Calculated properties

Calculations on the gas-phase reaction Ru(CO)4(N2)⁻ (weakly bound complex) → Ru(CO)4⁻ + N2 with ωB97M-V//ωB97X-D3(BJ) (remark: not checked against measurements) yield a D(0 K) of 0.09 eV.